Computed values

formula  system  method  remark  log10 of the rate constant (s⁻¹) for reaction from the adsorbed state at 100 °C  log10 of the rate constant (s⁻¹) for reaction from the adsorbed state at 200 °C  log10 of the rate constant (s⁻¹) for reaction from the adsorbed state at 300 °C  log10 of the rate constant (s⁻¹) for reaction from the adsorbed state at 400 °C
α-cristobalite SiO2(101) with 4.9 single silanols per nm²  reaction Al-O-H* + ZrCl4 → Al-O-ZrCl3* + HCl (next cycle's ligand exchange; following O-H* + AlMe3 → O-AlMe2* + CH4 and then O-AlMe2* + H2O → O-AlMe(OH)* + CH4 and then O-AlMe(OH)* + H2O → O-Al(OH)2* + CH4; the grafted Al is bonded to one O and one OH of the surface), 1.63 nm² cell  transition-state theory on r2SCAN+rVV10  this method missed its lab check on barriers; the products lie above the transition state; the starting surface has a lower form  -0.1  2.7  4.5  5.7